Al3Sc (scandium trialuminide) (space group Pm-3m), Cu incorporated on the Al sublattice (Cu_Al); RPBE on r2SCAN geometries (remark: not checked against measurements); solution energy of Cu relative to bulk Cu and bulk Al: -0.01 eV
TaC (tantalum(IV) carbide) (space group Fm-3m), Ti incorporated on the Ta sublattice (Ti_Ta); r2SCAN (remark: not checked against measurements); solution energy of Ti relative to bulk Ti and bulk Ta: -1.09 eV
B/P co-doped amorphous silica (3 B and 2 P per 14 Si, Si28B6P4O75 supercell), one HF molecule, at the minimum-energy site of one simulation cell, centre 2.1 Å from the closest atom of the guest-free glass, closest contact H···O = 1.39 Å; PBE0-D3(BJ) on r2SCAN+rVV10 geometries (remark: not checked against measurements; the glass is a bond-switching model; for the intact gas, which may also react with the glass); E(host + dissolved gas) − E(host) − E(free gas): -0.55 eV
a-Si:H with 10 at.% H (H12Si108 model), one H2 molecule, lowest-energy site in one cell, centered 2.29 Å from the nearest atom of the pristine glass, shortest H–H contact 2.27 Å; PBE0-D3(BJ) on r2SCAN+rVV10 geometries (remark: not checked against measurements; a learned potential made the glass); E(host + dissolved gas) − E(host) − E(free gas): -0.07 eV
NbN (space group P-6m2), W on Nb's site; optB86b-vdW on r2SCAN geometries (remark: not checked against measurements); solution energy of W relative to bulk W and bulk Nb: 1.40 eV
TiAlN2 (space group I4_1/amd), Si incorporated on the Ti sublattice (Si_Ti), ordered alloy; RPBE on r2SCAN geometries (remark: not checked against measurements); solution energy of Si relative to bulk Si and bulk Ti: 3.12 eV
glassy SiO2, one H2 molecule, at the minimum-energy site of one simulation cell, centre 3.12 Å from the closest atom of the guest-free glass, closest contact H···O = 2.80 Å; r2SCAN+rVV10 (remark: not checked against measurements; a learned potential made the glass); E(host + dissolved gas) − E(host) − E(free gas): -0.12 eV; zero-point energy correction to the solution energy: 0.05 eV
a-C:H (36% H) containing one added K atom, q = +1, midgap Fermi level, mean over the most stable site in each supercell; PBEsol on r2SCAN geometries (remark: not checked against measurements; the glass is a bond-switching model; the glass settled further in some cells); solution energy with bulk potassium as the reference state: -0.26 eV; E_sol (ref. free K atom): -1.18 eV
RuAl (ruthenium monoaluminide) (space group Pm-3m), Mg incorporated on the Al sublattice (Mg_Al); PBEsol on r2SCAN geometries (remark: not checked against measurements); solution energy of Mg relative to bulk Mg and bulk Al: 1.89 eV
methyl-terminated OSG (SiCOH) with Me/Si ≈ 0.67 (Si27C18O45H54 cell), one He atom, at the minimum-energy site of one simulation cell, centre 2.76 Å from the closest atom of the guest-free glass, closest contact He···H = 2.78 Å; PBE0-D3(BJ) on r2SCAN+rVV10 geometries (remark: not checked against measurements; the glass is a bond-switching model); E(host + dissolved gas) − E(host) − E(free gas): -0.04 eV
MoSi2 (space group I4/mmm), interstitial Al; PBEsol on r2SCAN geometries (remark: not checked against measurements; may not be converged with the cell's size; it pushes an atom of Si off its site); impurity formation energy of Al with μ_Al = E_bulk(Al): 5.11 eV
hydrogenated amorphous silicon carbonitride (SiCN:H) with 39% H (modelled as Si36N22C28H54), one Ar atom, at one cell's lowest site, centred 2.94 Å from the nearest atom of the undisturbed glass, closest contact Ar to H 2.95 Å; PBE0-D3(BJ) on r2SCAN+rVV10 geometries (remark: not checked against measurements; the glass is a bond-switching model); E(host + dissolved gas) − E(host) − E(free gas): -0.25 eV
CoSi (cobalt monosilicide) (space group P2_13), F interstitial (F_i), F absorbed from F2 gas into its preferred site, coordinated to 2 Si and 2 Co; RPBE on rescaled r2SCAN geometries (remark: not checked against measurements); solution energy without ZPE correction: 2.95 eV; ZPE-corrected solution energy (ZPE from r2SCAN): 2.99 eV
TiN (titanium(III) nitride) (space group Fm-3m), Pt incorporated on the Ti sublattice (Pt_Ti); optB86b-vdW on r2SCAN geometries (remark: not checked against measurements); solution energy of Pt relative to bulk Pt and bulk Ti: 7.48 eV
NiSi (nickel monosilicide) (space group Pnma), P interstitial (P_i), most stable site, P takes a site of Ni and pushes that atom out, P next to 3 Ni and 4 Si, host Ni displaced off the lattice sites, P taken from PH3 with release of H2; RPBE on rescaled r2SCAN geometries (remark: not checked against measurements); solution energy without ZPE correction: 2.68 eV; ZPE-corrected solution energy (ZPE from r2SCAN): 2.51 eV
Zr (space group P63/mmc), Ti on Zr's site; optB86b-vdW on r2SCAN geometries (remark: not checked against measurements); impurity formation energy of Ti with μ_Ti = E_bulk(Ti): 0.19 eV